{"formula": "Ga3In5As5Sb3", "sg": "Cm", "case": "neutral native In interstitial, 48-atom cell, from the pure elements", "xc": "vdW-DF-cx", "remark": "doubtful: it includes the strain energy of another functional's geometry", "defect formation enthalpy ΔH_f [eV]": 1.93}
{"formula": "Cd2RaP2", "sg": "I4/mmm", "case": "neutral Cd vacancy, 25-atom cell, from the pure elements", "xc": "r²SCAN", "defect formation enthalpy ΔH_f [eV]": 1.65}
{"formula": "Cd5Mg3Se8", "sg": "Pm", "case": "neutral Se vacancy (site 1 of 6), 32-atom cell, from the pure elements", "xc": "PET-OMat-S (machine-learned potential)", "defect formation enthalpy ΔH_f [eV]": 2.79}
{"formula": "Ca3SbBr3", "sg": "Pm-3m", "case": "neutral Br vacancy, 28-atom cell, from the pure elements", "xc": "MACE-MPA-0 (machine-learned potential)", "defect formation enthalpy ΔH_f [eV]": 3.97}
{"formula": "In8As3Sb5", "sg": "R3m", "case": "neutral Sb vacancy (site 4 of 5), 48-atom cell, from the pure elements", "xc": "OFR2", "remark": "doubtful: it includes the strain energy of another functional's geometry", "defect formation enthalpy ΔH_f [eV]": 2.41}
{"formula": "In13Bi3", "sg": "Amm2", "case": "neutral H interstitial, 32-atom cell, Bi-rich", "xc": "HSE", "remark": "doubtful: it includes the strain energy of another functional's geometry", "defect formation enthalpy ΔH_f [eV]": 0.80}
{"formula": "Pb6YSr", "sg": "Fm-3m", "case": "neutral Sr-on-Y antisite, 32-atom cell, from the pure elements", "xc": "LAK", "remark": "doubtful: it includes the strain energy of another functional's geometry", "defect formation enthalpy ΔH_f [eV]": -0.37}
{"formula": "Y4CoGa3", "sg": "Pmm2", "case": "neutral Ga vacancy (site 1 of 3), 32-atom cell, from the pure elements", "xc": "MACE-MPA-0 (machine-learned potential)", "defect formation enthalpy ΔH_f [eV]": 2.08}
{"formula": "Al4Zn3Sr2Si", "sg": "P-4m2", "case": "neutral Al vacancy (site 1 of 3), 30-atom cell, from the pure elements", "xc": "r²SCAN", "defect formation enthalpy ΔH_f [eV]": 1.78}
{"formula": "Pd4Mg3Sb", "sg": "R-3m", "case": "neutral Mg vacancy (14-fold site), 32-atom cell, from the pure elements", "xc": "GGA-PBEsol", "defect formation enthalpy ΔH_f [eV]": 2.16}
{"formula": "Ba3As2P", "sg": "P-62m", "case": "neutral Ba vacancy (site 1 of 2), 36-atom cell, from the pure elements", "xc": "HSE", "remark": "doubtful: it includes the strain energy of another functional's geometry", "defect formation enthalpy ΔH_f [eV]": 4.12}
{"formula": "VPdS2", "sg": "P-6m2", "case": "neutral Pd vacancy, 36-atom cell, from the pure elements", "xc": "OFR2", "remark": "doubtful: it includes the strain energy of another functional's geometry", "defect formation enthalpy ΔH_f [eV]": 0.88}